Simulation summary

Compound & Space group & Method & Result \\
\hline
ErMgGa & P$\bar{6}$2m, no. 189 & r²SCAN, quasi-harmonic to first order & r²SCAN orientation-averaged coefficient of linear thermal expansion at 300 K 13.1 ppm/°C; r2SCAN average linear TEC in the range 300–1000 K 13.7 ppm/°C; thermodynamic Gruneisen parameter γ$_{th}$ at T = 300 K from the r2SCAN meta-GGA 1.44; r2SCAN thermal pressure coefficient at 300 K 2.58 MPa/K \\
VW & Imma, no. 74 & r2SCAN meta-GGA & smallest principal value of the plasma frequency tensor 5.77 eV; maximum plasma frequency over all directions 7.06 eV; rms group velocity of electrons at the Fermi energy 5.25 10⁵ m/s; ρλ figure of merit 6.8 10⁻¹⁶ Ω m²; (ρλ)_min (best transport axis) 5.8 10⁻¹⁶ Ω m²; resistivity scaling figure of merit ρ$_{0}$ × λ (worst axis) 8.3 10⁻¹⁶ Ω m² \\